Task: estimate the r2SCAN+rVV10 result for Sr2ScSbO6 in P21/c.
Answer: net spin moment 0.00 μB per atom

Q: What does r2SCAN meta-GGA give for the (10-11) surface of CaRh3B2 in P6/mmm?
A: The vacuum work function is 3.75 eV.

Task: estimate the r2SCAN meta-GGA result for TaAl7Ag8O16 in P-3m1.
Answer: density 6.62 g/cc, decomposition energy (negative if stable) 158 meV atom⁻¹, E_coh per atom 5.25 eV per atom and DOS at the Fermi level 0.16 per eV per atom

Task: estimate the r2SCAN meta-GGA result for the (10-10) surface plane of ZnHf5Sb3 in P6_3/mcm.
Answer: surface energy γ 1.20 J/m2